As4 Ba4 Cd1 Zn1 (Cm, no. 8) | PBEsol | electron effective mass m* 0.13 m0
Hf1 O8 Sn1 Zr2 (P-42m, no. 111) | r2SCAN+D3(BJ)-ATM | electron effective mass m* 1.17 m0
Br1 I2 Sc1 (C2/m, no. 12) | LDA+SOC (remark: doubtful) | electron effective mass m* 0.86 m0
S1 Se7 Sn4 (P3m1, no. 156) | BEEF-vdW | electron effective mass m* 0.54 m0
Ge2 Si3 Sn1 (I-4m2, no. 119) | r2SCAN+rVV10 | electron effective mass m* 0.28 m0
InGaTeS5 (P1) | revTPSS (remark: doubtful) | electron effective mass m* 1.18 m0
N2 Si1 Zn1 (R3m, no. 160) | LDA | electron effective mass m* 0.26 m0
Li2 Na1 Rb1 Te2 (P4mm, no. 99) | r²SCAN | electron effective mass m* 0.28 m0
Al2 In2 P3 Sb1 (Pmm2, no. 25) | LDA (remark: doubtful) | electron effective mass m* 0.17 m0
HgZn4SSe4 (R3m) | TASK | electron effective mass m* 0.16 m0
Cd1 Cs1 Na1 Te2 (I-4m2, no. 119) | r2SCAN+D3(BJ) | electron effective mass m* 0.20 m0
Co1 Nb1 Si1 (F-43m, no. 216) | PBEsol | electron effective mass m* 0.21 m0